Task: estimate the GAM result for CaF2-type nickel disilicide (+3.6% equibiaxial strain in (111), other strain components zero).
Answer: in-plane ρ_0 × λ (⊥ c) 11.78 10⁻¹⁶ Ω m² and ρλ figure of merit for c-axis transport 13.25 10⁻¹⁶ Ω m²

Q: What does PBEsol give for WRh2Al (I4/mmm) (on the lattice of TaRh2Al)?
A: The in-plane ρ_0 × λ (⊥ c) is 8.160 10⁻¹⁶ Ω m² and the ρλ figure of merit for c-axis transport is 9.396 10⁻¹⁶ Ω m².

Q: What does PBEsol give for Sc2HfIn3 (No. 123)?
A: The in-plane ρ_0 × λ (⊥ c) is 12.22 10⁻¹⁶ Ω m², the ρλ figure of merit for c-axis transport is 23.86 10⁻¹⁶ Ω m², the Voigt-Reuss-Hill Poisson ratio ν_VRH is 0.264, the v_L (polycrystal) is 4.295 km s⁻¹, the speed of sound (shear waves, polycrystal) is 2.432 km s⁻¹ and the elastic Debye temperature θ_D is 290.8 K.

Q: What does r²SCAN give for PtPd2Au (No. 123) (cell parameters taken from PtPd2Cu)?
A: The in-plane ρ_0 × λ (⊥ c) is 5.641 10⁻¹⁶ Ω m² and the ρλ figure of merit for c-axis transport is 5.893 10⁻¹⁶ Ω m².

Q: What does PBEsol give for GaBNSb (No. 156) (+3.6% equibiaxial strain in (0001), other strain components zero)?
A: The in-plane ρ_0 × λ (⊥ c) is 30.68 10⁻¹⁶ Ω m², the energy relative to the unstrained structure is 31.20 meV per atom and the mean in-plane stress σ_∥ (positive = tensile) is 8.440 GPa.

Task: estimate the r²SCAN result for PdRh2 (No. 139).
Answer: in-plane ρ_0 × λ (⊥ c) 3.748 10⁻¹⁶ Ω m² and ρλ figure of merit for c-axis transport 4.750 10⁻¹⁶ Ω m²

Task: estimate the r²SCAN result for Hf2GaN (No. 160) (pressurized to 10 GPa).
Answer: in-plane ρ_0 × λ (⊥ c) 13.31 10⁻¹⁶ Ω m² and ρλ figure of merit for c-axis transport 22.81 10⁻¹⁶ Ω m²

Q: What does PBEsol give for ScZrRuAu (No. 99)?
A: The in-plane ρ_0 × λ (⊥ c) is 11.14 10⁻¹⁶ Ω m², the ρλ figure of merit for c-axis transport is 8.478 10⁻¹⁶ Ω m², the Voigt-Reuss-Hill Poisson ratio ν_VRH is 0.354, the v_L (polycrystal) is 4.526 km s⁻¹, the speed of sound (shear waves, polycrystal) is 2.149 km s⁻¹ and the elastic Debye temperature θ_D is 275.6 K.

Q: What does PBEsol give for fcc iridium (No. 225) (uniaxial [111] strain of -2.25%, laterally clamped)?
A: The in-plane ρ_0 × λ (⊥ c) is 3.593 10⁻¹⁶ Ω m², the ρλ figure of merit for c-axis transport is 3.793 10⁻¹⁶ Ω m², the energy relative to the unstrained structure is 17.56 meV per atom and the σ (uniaxial, tension positive) is -18.57 GPa.